DFT results

Fe2Pd (P-3m1) was studied in PBEsol (remark: without LO-TO splitting), where its ω_max(Γ) equals 293 cm^-1. Within PBE, rock-salt AsSc ((001) biaxial strain, ε = +2%) (remark: without LO-TO splitting) is found to have an ω_max(Γ) of 242 cm^-1. W4MoC5 (Cm) was studied in MACE-MPA-0 (machine-learned potential) (remark: without LO-TO splitting), where its ω_max(Γ) equals 617 cm^-1. Within PET-MAD-S 1.6 (machine-learned potential), CrFe2Hf (P4/mmm) ([001] axis strained by -3.6%, remaining dimensions unchanged) (remark: without LO-TO splitting) is found to have an ω_max(Γ) of 301 cm^-1. Sc4InN5 (C2/m) was studied in SevenNet-l3i5+D3(BJ) (machine-learned potential) (remark: without LO-TO splitting), where its ω_max(Γ) equals 623 cm^-1. Within PBE, SrAl2TiO6 (R32) (remark: without LO-TO splitting) is found to have an ω_max(Γ) of 794 cm^-1. Within EAM (force field), AgNi (R-3m) (uniaxially strained by +1% along [0001]) (remark: without LO-TO splitting) is found to have an ω_max(Γ) of 218 cm^-1. Within PBE, CrTa (Cmmm) (remark: without LO-TO splitting) is found to have an ω_max(Γ) of 232 cm^-1.